Computed values

At the DFT-r2SCAN level, MgAgAu2 [Fm-3m] shows a reflectance (450 nm) of 83 %, a reflectance (550 nm) of 82 %, a reflectance (633 nm) of 83 % and a reflectance (650 nm) of 84 %.
According to DFT-r2SCAN, Ir5In2B4 [Cm] has a bulk modulus of 212 GPa.
According to DFT-r2SCAN, SrNi5 [P6/mmm] has a calculated band gap of 0.00 eV.
At the DFT-r2SCAN level, bcc Ag shows a permittivity at 633 nm (ε1) of -18 and a permittivity at 633 nm (ε2) of 1.2.